[HSE06@PBE] rhombohedral Al₂PAs (R3m, No. 160), under uniaxial strain of +1.5% in the [0001] direction: calculated smallest direct gap = 2.854 eV
[DFT-PBE] monoclinic PbSi₃C₂Ge₂ (Pm, No. 6), under uniaxial strain of -1% in the [001] direction: density of states within about 0.4 eV of the Fermi level = 0.206 states/eV per atom
[DFT-PBE] HfSe2, sheet, on the lattice of HfS2: mean distance to the nearest neighbour = 2.659 Å, height between the outermost atoms = 3.253 Å, mean distance from the Se site to its 3 nearest neighbours = 2.659 Å
[SevenNet-l3i5+D3(BJ) (machine-learned potential)] tetragonal NaBiTi₂O₆ (P4mm, No. 99), (001) biaxial strain, ε = +0.5%: volume = 12.4 Å³ per atom
[SevenNet-0 (machine-learned potential)] Zn3GaAlO6 (R3m), +3% uniaxial strain along [0001]: volume = 11.4 Å³ per atom
[WC] tetragonal IrPtAgAl (P4mm, No. 99), with the lattice vectors of CoPtAgAl: density of states within about 0.2 eV of the Fermi level = 0.545 states/eV per atom, mean Fermi velocity = 5.098 10⁵ m/s
[PET-OMat-S (machine-learned potential)] CsCl-type LiAg (Pm3̄m, No. 221), under uniaxial strain of +2% in the [110] direction, other dimensions fixed: lowest optical phonon at the zone centre (negative if imaginary) = 287.4 cm⁻¹
[DFT-PBE] orthorhombic PrMnB₄ (Pbam, No. 55): volume = 10.4 Å³ per atom